Calculated properties

(Al,Ta)-codoped Hf0.5Zr0.5O2 in the non-polar Pbcn phase, with Al on 6.25% and Ta on 6.25% of cation sites, Hf14Zr14Al2Ta2O64 SQS supercell, one configuration, matched to the polar phase's (001) plane at 0% biaxial strain, own lowest-energy orientation
functional: r²SCAN+rVV10
remark: not checked against measurements
shortest edge of the pseudocubic cell: 4.998 Å
middle edge of the pseudocubic cell: 5.252 Å
longest edge of the pseudocubic cell: 5.549 Å

SiH(GeH3)(SiH3)-GeH3 + CH3C(O)OOH reaction in water (Si-Ge bond oxidation, cluster model of SiGe), extra explicit H2O: 3, etchant: 1 mol/L, path: alternative to lowest found, mechanism: multistep oxidation
functional: PBE0-D3(BJ)/SMD//B3LYP-D4
remark: this method missed its lab check; rough, as a constrained structure stands in for a saddle; ωB97M-V's barriers for Ge and SiGe are far above those from measured etch rates
Gibbs energy barrier at 25 °C (largest rise from the reactants or any minimum reached first): 108.2 kJ/mol

4H-SiC [P63mc], oxygen in an interstitial position complexed with a magnesium substitutional on silicon, 4H polytype, charge -1, spin 1/2, on the quasi-cubic site of Si, about Cs symmetry, nucleus: C with 1 O at 1.35 Å, 2 Si at 1.81 Å and 1 Mg at 2.34 Å, with the most spin
functional: DD-PBE0 on HSE06 geometries
isotropic ¹³C hyperfine coupling a: 67.4 MHz
axial ¹³C hyperfine coupling b (A∥ = a + 2b): 63.8 MHz
net spin on the atom (in its Voronoi cell): 0.628 electrons

H interstitial near where SiO2 meets the (1-100) face of GaN, d = 5.3 Å from interface 1 into GaN, 1 N bond(s) for q = +1, 3 Ga bond(s) for q = -1
functional: HSE06 hybrid DFT
remark: one site in one model; a metastable level; this method missed its lab check
transition level above valence band of GaN (0/-1): 1.92 eV
transition level below conduction band of GaN (0/-1): 1.29 eV
transition level above valence band of amorphous SiO2 (0/-1): 2.81 eV
transition level below conduction band of amorphous SiO2 (0/-1): 4.66 eV

Nb2N [P-31m], zirconium diffusing by the vacancy mechanism, on the Nb sublattice, in a pair with one Nb vacancy
functional: r2SCAN meta-GGA
Bader charge of Zr (in the lowest state): 1.46 e
magnetic moment of Zr (in the lowest state): 0 μB
relaxation volume (in the lowest state): -0.8 Å³
shortest Zr-N distance (in the lowest state): 2.16 Å

otherwise H-covered Si(001)-2×1 with rebonded SB steps, reaction SiCl4(g) → SiCl3* + Cl* (dissociative adsorption) at two neighbouring rebonded atoms at a step's foot (bare Si and bare Si), 4.73 nm² cell
functional: rev-vdW-DF2//r²SCAN+rVV10
remark: not checked against measurements
adsorption energy before reaction (negative if bound): -0.40 eV
reaction energy (from the separated reactants to the product): -2.76 eV

amorphous GaZnO_x (Ga/Zn = 1/1), O atom (bonded to 1 Ga and 3 Zn; 3.59 Å from the defect) at an O vacancy (charge +2; the missing O was bonded to 2 Ga and 1 Zn; nearest metals Zn at 1.6 Å, Ga at 2.2 Å, Ga at 2.6 Å, Zn at 3.2 Å and Ga at 3.3 Å)
functional: r2SCAN meta-GGA
remark: not checked against measurements; a learned potential made the glass; includes a lasting rearrangement of the glass; without the cell's charged background, about 0.2 eV higher per unit of positive charge; with the core hole its sign may differ
initial-state O 1s binding-energy shift (relative to its element's mean in the defect-free film): 0.52 eV
initial-state O 1s binding-energy shift (relative to the same atom without the defect): 0.06 eV

Pd2Al3 [P-3m1], free-standing 0.82 nm diameter [0001] nanowire, 17 atoms per repeat, as Al10Pd7, 300 K, current along the wire
functional: r2SCAN meta-GGA
remark: not checked against measurements
ballistic conductance (Fermi level shifted by -0.2 eV): 4.83 G₀
ballistic conductance (Fermi level shifted by -0.1 eV): 2.68 G₀
ballistic conductance (Fermi level shifted by +0.1 eV): 5.97 G₀
ballistic conductance (Fermi level shifted by +0.2 eV): 6.78 G₀

TiSi2 [Fddd], Os migration by the vacancy mechanism, on Ti's site, paired with a vacancy of Ti, axes a < b < c, rich limits set by the pure elements or spontaneous vacancies, ignoring other compounds
functional: PBEsol on r²SCAN geometries
remark: the same calculation in r2SCAN missed its lab check; diffusion in real samples may be far faster
activation energy of diffusion with equilibrium vacancies (Ti-rich): 8.40 eV
activation energy of diffusion with equilibrium vacancies (Si-rich): 6.39 eV

reaction Al(CH3CH(CH2)CH3)(iPr-amd)* → Al(iPr-amd)* + CH3CH(CH2)CH3* on Al-terminated Ni2Al3(10-11), iPr-amd: N,N'-diisopropylacetamidinate
functional: r²SCAN+rVV10//rev-vdW-DF2
remark: the same calculation in rev-vdW-DF2 missed its lab check; a much lower path may exist
activation barrier from the adsorbed reactant: 1.31 eV

clean Rh(111) surface, N atom (bonded to 2 C and Ta; one of 2 alike) of intact adsorbed Ta(NMe2)5, surface coverage 1.01 nm⁻²
functional: r²SCAN ΔSCF on r²SCAN+rVV10 geometries
remark: not checked against measurements; at best metastable, as a reacted form is lower
initial-state part of the N 1s shift (relative to N bonded to 2 C and Ta in gaseous Ta(NMe2)5, a mean over 5 such atoms, after adding the adsorbate-free surface's work function): 1.82 eV

substitutional Sb on the Se site in freestanding 1T-ZrSe2 monolayer
functional: rev-vdW-DF2
remark: a lower bound, as the guest's own compounds aren't counted; not checked against measurements
formation energy when neutral (Zr-rich, with Sb from solid Sb): 0.61 eV
formation energy when neutral (Se-rich, with Sb from solid Sb): 2.56 eV

the gas-phase protolysis TaHBr4 + H2 → TaH2Br3 + HBr
functional: ωB97X-D3(BJ)
activation entropy at 298 K and 1 bar (from separated reactants, singlet path): -104.5 J/(mol K)
zero-point contribution to the activation enthalpy (from separated reactants, singlet path): 7.4 kJ/mol

the reaction Ir(CH2CHCH2)(CO)3* + O* → Ir(CH2CHCH)(CO)3* + OH* on Ir(111) precovered with 7.4 O per nm², 1.61 nm² cell
functional: RPBE//rev-vdW-DF2
remark: a ligand is bound by another atom than usual; an adsorbed state may be short-lived; the barrier may be far too high, as the path may not begin at the reactant's lowest pose
activation barrier from the separately adsorbed reactants: 1.83 eV

amorphous phase of HfAl2O5, one N2 molecule, at one cell's bottleneck, in a ring of 3 Al, 1 Hf and 4 O atoms, centred 1.99 Å from the nearest atom of the undisturbed glass, closest contact N to O 2.11 Å
functional: r²SCAN+rVV10
remark: a learned potential made the glass; bonds of the glass change; for the intact gas, which may also react with the glass; the gas is partly an ion, which semilocal DFT favours; a lower path may be missing
length of the hop over the barrier: 4.3 Å
largest net move of an atom of the glass in the hop over the barrier: 0.8 Å
barrier of that single hop from its shallower side (at coarser settings): 2.60 eV
barrier of that single hop from its deeper side (at coarser settings): 3.23 eV

wurtzite GaN, gallium self-interstitial complexed with a cadmium substitutional on gallium, ground-state structure at each charge state q
functional: r2SCAN meta-GGA
remark: not checked against measurements
lowest principal value of the elastic dipole (positive if it expands the crystal) (charge +2, Fermi level at the valence band top): 25.4 eV
middle principal value of the elastic dipole (positive if it expands the crystal) (charge +2, Fermi level at the valence band top): 26.7 eV
highest principal value of the elastic dipole (positive if it expands the crystal) (charge +2, Fermi level at the valence band top): 28.4 eV